RuCo3Si4 [R3, No. 146], +2% biaxial strain in the (0001) plane | PBE | magnetic moment 0.11 μB per atom